Simulation summary

lacunar spinel AlMo4S8(111) [F-43m], Al termination above S, from the bulk band edges by HSE → valence band maximum below the vacuum level 6.5 eV
stannite-type CuZn2InSe4(101), a half-occupied layer of Cu termination above Se, from the bulk band edges by r²SCAN → valence band maximum below the vacuum level 5.3 eV
AlWO4(111) [Cmmm], 2 O termination above AlW, from the bulk band edges by r²SCAN+U → valence band maximum below the vacuum level 5.8 eV
Mn2CrSbO6(001) [P21/c], Mn2O2 termination above 2 O, from the bulk band edges by r²SCAN+U → valence band maximum below the vacuum level 5.1 eV
SiAsTe3(10-14) [R-3], Te termination above AsTe and Si, from the bulk band edges by HSE → valence band maximum below the vacuum level 5.1 eV
Co2(OH)3Cl(100) [C2/m], Cl termination above OH, from the bulk band edges by HSE → valence band maximum below the vacuum level 6.6 eV
low-temperature tetragonal La2NiO4(001), 2 O termination above 2 La, from the bulk band edges by r²SCAN+U → valence band maximum below the vacuum level 3.5 eV
Sr2Bi2O5(100) [P21/m], O termination above Bi, from the bulk band edges by HSE → valence band maximum below the vacuum level 5.6 eV
Ruddlesden-Popper Ca3Ti2O7(100), O termination above Ca, from the bulk band edges by HSE → valence band maximum below the vacuum level 5.3 eV
K2NaFeO3 [Cmme], (111) surface, ending in KNa over O, from the bulk band edges by r²SCAN+U → valence band maximum below the vacuum level 3.4 eV
Rb3NpO4(OH)2·H2O [P21/c], (010) surface, ending in OH over RbH, from the bulk band edges by r²SCAN → valence band maximum below the vacuum level 5.2 eV
Na2Zn2O3 [P21/c], (10-2) surface, ending in Na over Zn, from the bulk band edges by r²SCAN → valence band maximum below the vacuum level 3.8 eV
SrZr(PO4)2 [P-1], (010) surface, ending in Sr over O, from the bulk band edges by r²SCAN → valence band maximum below the vacuum level 5.4 eV
ordered In0.25Ga0.75As(210) [P-43m], a half-occupied layer of Ga termination above As, Ga (out of InGa) and As, from the bulk band edges by r²SCAN+rVV10 → valence band maximum below the vacuum level 4.9 eV
Zn3Ta2O8(001) [C2/c], a half-occupied layer of Zn termination above 2 O, from the bulk band edges by HSE → valence band maximum below the vacuum level 7.9 eV
Sr6Y2Al4O15 [C2], (20-1) surface, ending in half a plane of Sr over O, from the bulk band edges by r²SCAN → valence band maximum below the vacuum level 5.1 eV